{"compound": "C (carbon)", "space_group": "Fd3̄m", "system": "native C interstitial paired with a substitutional Mg atom, charge -1, spin 1/2, about Cs symmetry, nucleus: C with 4 C at 1.41 to 1.60 Å and 1 Mg at 2.31 Å, 1.41 Å from the atom with the most spin", "method": "DFT-HSE06", "principal ¹³C hyperfine value (smallest in size) [MHz]": -25.8, "principal ¹³C hyperfine value (middle in size) [MHz]": -27.4, "principal ¹³C hyperfine value (largest in size) [MHz]": -29.7, "core-polarization part of the isotropic ¹³C hyperfine coupling [MHz]": 3.87}